HSE06 hybrid DFT gives Ca3NF3 (P21/m, no. 11) an average Ca-site bond length (first coordination sphere) of 2.419 Å.

DFT (PBEsol) predicts that W2ZnSi3 (P4mm, no. 99) has a basal-plane ρλ of 11.05 10⁻¹⁶ Ω m², a ρλ along the c-axis of 16.07 10⁻¹⁶ Ω m² and a Hill-averaged Poisson ratio of 0.303.

r2SCAN meta-GGA predicts that YNi3Al2 (Cmmm, no. 65) has an electronic density of states near the Fermi level (within about 0.2 eV) of 0.718 states/eV per atom, a polarization-averaged intraband plasma energy of 5.167 eV and a directionally averaged resistivity–mean free path product of 9.234 10⁻¹⁶ Ω m².

MS-B86bl predicts that Fe3Pb (P63/mmc, no. 194) has an atomic volume of 14.9 A^3/atom.